Calculations on Ni3ZnO7 (R-3) with HSE yield a unit-cell edge length a of 7.345 Å, a lattice constant c of 14.31 Å, a density ρ of 5.266 g/cm³, an average nearest-neighbor distance of 1.841 Å and a mean separation ⟨d⟩ between zinc and its 4 closest neighbors of 1.960 Å.